Computed values

Calculations on the etch step (*N)2(*NH)TiF + HF(g) → (*N)2TiF2···*NH2 (HF adding across the Ti-N back bond (to *NH); Ti in place of the reacting Si atom) on (0001) face of beta-Si3N4 carrying 6.0 NH2 and 6.0 NH groups per square nanometer (computational cell spanning 1.50 nm² in the surface plane) with HSE06-D3(BJ)//r²SCAN+rVV10 with a ωB97M-V cluster correction (remark: r2SCAN+rVV10 missed its lab check on barriers) yield an activation barrier (from the adsorbed state) of 0.74 eV, a transition-state energy (relative to the separated reactants) of 0.04 eV and a reverse barrier of 0.96 eV.
With harmonic transition-state theory on rev-vdW-DF2, we obtain for the formation of SiCl3* and H* from SiHCl3* on the Co/Si-terminated CoSi(100) slab with CO preadsorbed at a surface density of 3.4 nm⁻² (1.17 nm² of surface per periodic cell) (remark: this method missed its lab check on clean surfaces' barriers; an adsorbed state may be short-lived; an earlier saddle may be higher; may be too fast, as any rise to the separated fragments isn't counted) a log10 of the forward rate constant in s⁻¹ (200 °C) of 7.0, a log10 of the forward rate constant in s⁻¹ (300 °C) of 7.9 and a log10 of the forward rate constant in s⁻¹ (400 °C) of 8.6.
Calculations on the reaction Ni(iPr-dad)2* → Ni(iPr-dad)* + iPr-dad* on Ni/Si-terminated NiSi(111) precovered with 0.6 iPr-dad per nm² (1.54 nm² cell, iPr-dad: 1,4-diisopropyl-1,4-diazabutadiene) with rev-vdW-DF2 (remark: this method missed its lab check on clean surfaces' barriers; the layer rearranges into a higher form than its reference, and a lower one may exist; the clean surface's value is doubtful; DFT didn't follow the whole path; it binds differently on the clean surface) yield an energy of the transition state less that on the clean surface, both relative to the gas of 0.91 eV.
Calculations on the gas-phase reaction [RhCl(CO)2]2 → 2 RhCl(CO)2 with a collision-limit estimate on ωB97M-V//PBE0-D3(BJ) (remark: not checked against measurements) yield a log10 of an upper bound on the high-pressure rate constant in s⁻¹ (200 °C) of -8.2, a log10 of an upper bound on the high-pressure rate constant in s⁻¹ (300 °C) of -3.3 and a log10 of an upper bound on the high-pressure rate constant in s⁻¹ (400 °C) of 0.2.
Calculations on the aqueous cleavage of the Ge-O bond of GeH3-OH by acid hydrolysis with H3O⁺ (3 further explicit waters, etchant at 1 mol/L, associative path) with DLPNO-CCSD(T)/CBS//B3LYP-D4 plus ωB97M-V/SMD solvation (remark: this method missed its lab check) yield a Gibbs energy of the reactant complex relative to the separated reactants (25 °C) of 21.6 kJ/mol, a Gibbs energy of the first transition state relative to the separated reactants (Ge-O forms and H transfer, 25 °C) of 35.9 kJ/mol, a Gibbs energy of the intermediate relative to the separated reactants (adduct, 25 °C) of 28.2 kJ/mol, a Gibbs energy of the second transition state relative to the separated reactants (Ge-O breaks and H transfer, 25 °C) of 38.8 kJ/mol and a Gibbs energy of the product complex relative to the separated reactants (25 °C) of 21.8 kJ/mol.
With HSE06 on r²SCAN geometries, we obtain for an In atom (bonded to 6 O; 3.99 Å from the defect) at interstitial H (charge -1; as H on metal; nearest metals In at 1.8 Å, In at 1.9 Å, In at 2.9 Å, In at 3.0 Å and Ga at 3.7 Å) in amorphous indium gallium oxide with an atomic In:Ga ratio of 2:1 (remark: such values missed their lab check, which had only other elements; a learned potential made the glass; usually not the lowest form at this charge) a quadrupole coupling C_Q of ¹¹⁵In of -245 MHz.
With r²SCAN, we obtain for Al3Sc (Pm-3m) (L12 structure, under a constant hydrostatic pressure of 4 GPa, in shear on (111) along [11-2], other stresses relaxed, stress and strain counted from the hydrostatic state) a shortest Al-Al distance (among the unstrained crystal's neighbours, at the highest stress) of 2.81 Å, a longest Al-Al distance (among the unstrained crystal's neighbours, at the highest stress) of 3.19 Å, a shortest Al-Sc distance (among the unstrained crystal's neighbours, at the highest stress) of 2.81 Å and a longest Al-Sc distance (among the unstrained crystal's neighbours, at the highest stress) of 3.19 Å.
Calculations on a Zn atom occupying an Al lattice site next to a Zn atom occupying an Al lattice site in corundum (aluminum(III) oxide) (q = -1, S = 1/2, approximately C1 symmetry) with r²SCAN on HSE06 geometries (remark: HSE06, which gave the structure, may spread the hole too far) yield a net spin on all the Al atoms of -0.01 electrons, a net spin on all the O atoms of 0.85 electrons and a net spin on all the Zn atoms of 0.16 electrons.
With r²SCAN+rVV10//rev-vdW-DF2, we obtain for the reaction SiH4* → SiH3* + H* on Ru/Si-terminated CsCl-type RuSi(110) precovered with 8.2 Cl per nm² (0.97 nm² cell) (remark: not checked against measurements; the surface itself rearranges; the layer rearranges into a lower form than its reference; the layer has a lower arrangement that the search missed; the search may have missed a lower arrangement of the layer) a reaction energy (each species adsorbed separately) of -0.12 eV.
Calculations on a W atom occupying a Hf lattice site next to an Al atom occupying a Hf lattice site in ordered Hf0.5Zr0.5O2 (Pc) (polar orthorhombic phase, Hf and Zr in alternate (001) planes, charge -1, spin 1, about C1 symmetry, nucleus: O with 1 W at 2.06 Å, 1 Hf at 2.13 Å and 1 Zr at 2.14 Å, 2.06 Å from the atom with the most spin) with DD-PBE0 on HSE06 geometries yield an isotropic ¹⁷O hyperfine coupling a of 2.40 MHz, an axial ¹⁷O hyperfine coupling b (A∥ = a + 2b) of 2.36 MHz, a quadrupole coupling eQVzz/h of ¹⁷O of 2.65 MHz and a net spin on the atom (in its Voronoi cell) of 0.079 electrons.
With r²SCAN+rVV10, we obtain for a free-standing (111) film of 6 cation layers cut from polar orthorhombic (Pca21) ZrO2 (polar axis c, with 1 × (OH⁻ added on the positive face and H⁺ added on the negative face) per 46 Å² cell) (remark: not checked against measurements) a surface stress along the cell's 7.17 Å edge (positive if tensile) of 5.06 N/m, a surface stress perpendicular to the cell's 7.17 Å edge (positive if tensile) of 2.75 N/m and a magnitude of the shear surface stress along the cell's 7.17 Å edge of 0.12 N/m.
With collision theory for hard spheres 5 Å across, we obtain for the oxidative-addition channel of the gas-phase Ir(acac)(CO) + HBr reaction leading to IrH(acac)Br(CO) (acac: acetylacetonate) (remark: not checked against measurements; no saddle was found, and the real rate may be far lower; may be far slower at low pressure) a log10 of an upper bound on the rate constant in cm³ molecule⁻¹ s⁻¹ (100 °C, high-pressure limit) of -9.6, a log10 of an upper bound on the rate constant in cm³ molecule⁻¹ s⁻¹ (200 °C, high-pressure limit) of -9.5, a log10 of an upper bound on the rate constant in cm³ molecule⁻¹ s⁻¹ (300 °C, high-pressure limit) of -9.5 and a log10 of an upper bound on the rate constant in cm³ molecule⁻¹ s⁻¹ (400 °C, high-pressure limit) of -9.4.
Calculations on an O atom (neighbours Zn at 1.95 Å (which has 4 O), Zn at 2.04 Å (3 O), Zn at 2.05 Å (4 O), In at 2.14 Å (5 O); 2.53 Å from the defect) at an O vacancy holding one H (charge +1; as H on metal; the missing O was bonded to 1 In and 3 Zn; nearest metals Zn at 1.8 Å, Zn at 1.8 Å, Zn at 2.0 Å, In at 2.4 Å and Ga at 3.6 Å) in a-In–Ga–Zn–O with cation ratio In:Ga:Zn = 1:1:4 with HSE06 on r²SCAN geometries (remark: such values missed their lab check; a learned potential made the glass) yield a quadrupole coupling C_Q of ¹⁷O of -2.33 MHz and a field-gradient asymmetry η of 0.79.
With HISS, we obtain for O_i point defect near the interface of a-HfO2 on a-In3GaZn2O8 (in a-HfO2, 0.8 Å from interface 2, bonded to 3 Hf + 1 Zn for q = 0 and 3 Hf + 1 Zn for q = -2) (remark: one site in one model; shallow levels aren't counted) a stable charge with the Fermi level at the VBM of amorphous In3GaZn2O8 of 0.00 e and a stable charge with the Fermi level at the CBM of amorphous In3GaZn2O8 of -2 e.
Calculations on the band of the Ge-Si stretch of SiH3 bonded to Ge (one mode per cell) at the reacting site after the step SiH4(g) → SiH3* + H* (at two bonded surface atoms (bare Ge and bare Ge)) on otherwise H-covered Si(110) (1.3 nm² cell) with GGA-PBEsol (remark: the product may have lower forms) yield a harmonic wavenumber of 333 cm-1.
With r²SCAN, we obtain for diffusion of interstitial Fe in elemental tantalum (P42/mnm) a Bader charge of Fe (in the lowest state) of -1.41 e, a magnetic moment of Fe (in the lowest state) of 0 μB, a relaxation volume (in the lowest state) of 12.0 Å³ and a shortest Fe-Ta distance (in the lowest state) of 2.17 Å.
With r²SCAN, we obtain for an O atom (bonded to 3 In and 1 Zn at 2.05 to 2.31 Å) in amorphous indium zinc oxide with an atomic In:Zn ratio of 1:1 (pristine, quenched model 7) (remark: such values missed their lab check; a learned potential made the glass) a quadrupole coupling C_Q of ¹⁷O of -1.95 MHz and a field-gradient asymmetry η of 0.54.
With HSE06-D3(BJ)//r²SCAN+rVV10, we obtain for the etch step (*Ge)(*GeH)GeF2 + H2O(g) → (*Ge)GeF2(OH) + *GeH2 (H2O breaking the Ge-Ge chain bond; once the site has reacted with 1 HF) on H-Ge(110) surface with each top Ge atom singly terminated (computational cell spanning 1.36 nm² in the surface plane) (remark: r2SCAN+rVV10 missed its lab check on barriers) an activation barrier (from the adsorbed state) of 1.64 eV, a transition-state energy (relative to the separated reactants) of 1.37 eV and a reverse barrier of 0.91 eV.
Calculations on SrHfO3 perovskite (2 Na_Sr + 1 O vacancy per 8 f.u.) (lowest-energy configuration found, zero stress, space group Pm) with r²SCAN+rVV10 (remark: not checked against measurements) yield a largest displacement of O from its ideal site of 0.65 Å.
Calculations on a N atom occupying a C lattice site next to a Mg atom occupying a Si lattice site in 4H-carborundum (P63mc) (4H polytype, charge +1, spin 1, on the hexagonal site of C and the quasi-cubic site of Si, about Cs symmetry, nucleus: N with 3 Si at 1.83 Å and 1 Mg at 2.04 Å, part of the defect, 3.48 Å from the atom with the most spin) with HSE yield an isotropic ¹⁴N hyperfine coupling a of -0.56 MHz, an axial ¹⁴N hyperfine coupling b (A∥ = a + 2b) of -0.14 MHz, a quadrupole coupling eQVzz/h of ¹⁴N of -2.19 MHz, a field-gradient asymmetry η of 0.07, a net spin on the atom (in its Voronoi cell) of 0.005 electrons and a net p spin on the atom (in its PAW sphere) of 0.004 electrons.
Calculations on the surface reaction Ni(CO)4(ads) + O(ads) → Ni(CO)3(ads) + CO2(ads) on Ni(111) with harmonic transition-state theory on optB88-vdW//rev-vdW-DF2 (remark: the same calculation in rev-vdW-DF2 missed its lab check on barriers; the barrier may be far too high, as the path may not begin at the reactant's lowest pose; the path's real top is probably higher; only an estimate, as no saddle converged) yield a log10 of the backward rate constant in s⁻¹ (300 °C, per site at unit coverages) of 3.3.
With r²SCAN on HSE06 geometries, we obtain for substitutional Au in carbon (Fd-3m) (defect charge +1, total spin 1, approximate point group C3v) a net spin on all the Au atoms of 0.37 electrons and a net spin on all the C atoms of 1.63 electrons.
With RPBE on r²SCAN geometries, we obtain for a Pd interstitial in TiAlN2 (I41/amd) (alloy with ordered site occupancies) (remark: not checked against measurements) a solution energy (against bulk Pd) of 8.40 eV.
With HSE06 on r²SCAN geometries, we obtain for an In atom (bonded to 5 O; 2.56 Å from the defect) at interstitial H (charge +1; as a hydroxyl; nearest metals In at 2.5 Å, In at 2.6 Å, Zn at 2.6 Å, In at 2.7 Å and Zn at 2.7 Å) in amorphous In-Ga-Zn oxide (In:Ga:Zn = 5:1:3) (remark: such values missed their lab check, which had only other elements; a learned potential made the glass) a quadrupole coupling C_Q of ¹¹⁵In of 255 MHz.